Simulation summary

elementary step SiBrCl2* + * → SiBrCl* + Cl* on TaSi2(10-12) with Si termination / rev-vdW-DF2 / Cl-Si bond length in the transition state (breaking bond): 2.68 angstrom / magnitude of the TS imaginary frequency with the slab atoms held fixed: 26 1/cm / q_Bader(ads) at the TS: -0.73 e / ZPE correction to the forward barrier: -0.01 eV
the reaction SiHCl2* → SiHCl* + Cl* on Si-terminated ZrSi2(021) (axes c < a < b) / rev-vdW-DF2 / Cl-Si bond length in the transition state (breaking bond): 2.69 angstrom / magnitude of the TS imaginary frequency with the slab atoms held fixed: 68 1/cm / q_Bader(ads) at the TS: -0.77 e / ZPE correction to the forward barrier: -0.03 eV
SiCl3* → SiCl2* + Cl* on the Sc/Si-terminated ScSi(010) surface (lattice constants c < a < b) / rev-vdW-DF2 (remark: the saddle has no imaginary mode on a rigid slab; the program warned about an electronic state; the barrier may be too low, as DFT didn't follow the whole path) / Cl-Si bond length in the transition state (breaking bond): 2.56 angstrom / q_Bader(ads) at the TS: -1.16 e / ZPE correction to the forward barrier: -0.01 eV
the reaction SiCl2I* → SiClI* + Cl* on Si-terminated tetragonal WSi2(112) / rev-vdW-DF2 (remark: the saddle has no imaginary mode on a rigid slab) / Cl-Si bond length in the transition state (breaking bond): 2.49 angstrom / q_Bader(ads) at the TS: -0.60 e / ZPE correction to the forward barrier: -0.02 eV
the reaction SiH2Cl2* → SiH2Cl* + Cl* on Ni-terminated δ-Ni2Si(100) (axes b < a < c) / rev-vdW-DF2 (remark: it probably has a faster way to split) / Cl-Si bond length in the transition state (breaking bond): 2.90 angstrom / magnitude of the TS imaginary frequency with the slab atoms held fixed: 133 1/cm / q_Bader(ads) at the TS: -0.21 e / ZPE correction to the forward barrier: -0.03 eV
loss of one Cl atom from adsorbed SiBr2Cl to the surface, forming SiBr2* and Cl*, on Si-terminated MoSi2(112) in the tetragonal phase / rev-vdW-DF2 (remark: the saddle has no imaginary mode on a rigid slab) / Cl-Si bond length in the transition state (breaking bond): 2.54 angstrom / q_Bader(ads) at the TS: -0.64 e / ZPE correction to the forward barrier: -0.02 eV
the reaction SiCl2* → SiCl* + Cl* on Ni/Si-terminated NiSi(111) / rev-vdW-DF2 / Cl-Si bond length in the transition state (breaking bond): 2.42 angstrom / magnitude of the TS imaginary frequency with the slab atoms held fixed: 29 1/cm / q_Bader(ads) at the TS: -0.38 e / ZPE correction to the forward barrier: -0.02 eV
the reaction SiCl2I2* → SiClI2* + Cl* on Si/Ti-terminated C54-TiSi2(131) (axes a < b < c) / rev-vdW-DF2 (remark: it probably has a faster way to split) / Cl-Si bond length in the transition state (breaking bond): 2.66 angstrom / magnitude of the TS imaginary frequency with the slab atoms held fixed: 72 1/cm / q_Bader(ads) at the TS: -1.09 e / ZPE correction to the forward barrier: -0.01 eV
SiH2Cl2* -> SiH2Cl* + Cl* on PtSi(011) with Si termination, in the b < a < c setting / rev-vdW-DF2 / Cl-Si bond length in the transition state (breaking bond): 2.43 angstrom / magnitude of the TS imaginary frequency with the slab atoms held fixed: 208 1/cm / q_Bader(ads) at the TS: -0.18 e / ZPE correction to the forward barrier: -0.05 eV
dissociation of adsorbed SiHCl2 into adsorbed SiHCl and Cl on Mo(321) / rev-vdW-DF2 / Cl-Si bond length in the transition state (breaking bond): 2.60 angstrom / magnitude of the TS imaginary frequency with the slab atoms held fixed: 117 1/cm / q_Bader(ads) at the TS: -1.01 e / ZPE correction to the forward barrier: -0.01 eV
the reaction cyclo[CH(SiCl)CHCHCHCH]* → cyclo[CH(Si)CHCHCHCH]* + Cl* on Si-terminated MnP-type RhSi(011) (axes b < a < c) / rev-vdW-DF2 / Cl-Si bond length in the transition state (breaking bond): 2.76 angstrom / magnitude of the TS imaginary frequency with the slab atoms held fixed: 36 1/cm / q_Bader(ads) at the TS: -1.10 e / ZPE correction to the forward barrier: -0.02 eV
dissociation of adsorbed SiHCl3 into adsorbed SiHCl2 and Cl on Ir(111) / rev-vdW-DF2 (remark: it probably has a faster way to split; the saddle is mainly another motion than the bond's breaking) / Cl-Si bond length in the transition state (breaking bond): 2.07 angstrom / magnitude of the TS imaginary frequency with the slab atoms held fixed: 154 1/cm / q_Bader(ads) at the TS: 0.00 e / ZPE correction to the forward barrier: -0.01 eV